Simulation summary

crystal, system, functional, remark, spin-up minus spin-down s-electron count in the atomic PAW sphere [electrons], p-projected spin density integrated over the atomic PAW sphere [electrons], net spin of d character in the atom's projector augmented-wave sphere [electrons]
amorphous InGaZnO4 of low density (5.24 g/cm³), "Ga atom (neighbours O at 1.82, 1.85 and 1.86 Å; nearest metal Zn at 3.05 Å; 3.14 Å from the defect) with the most spin in its sphere at an O vacancy (charge +1; the missing O was bonded to 2 In and 1 Ga; nearest metals In at 2.4 Å, In at 2.5 Å, Ga at 3.1 Å, Ga at 3.1 Å and In at 3.5 Å)", HSE06 on r2SCAN geometries, a learned potential made the glass; this form is never the stable one in HSE06, 0.105, 0.107, 0.012